Within r2SCAN+rVV10, K2Se2S (Cmc2_1, orthorhombic) is found to have an energy offset between the first and second valence bands of 0.09 eV.
Within HSE06, Cs3LaU2O9 (P-3m1) is found to have a calculated smallest direct band-gap energy Eg,dir of 3.65 eV, a calculated E_gap with SO coupling of 2.97 eV and a calculated direct band gap with SOC of 2.99 eV.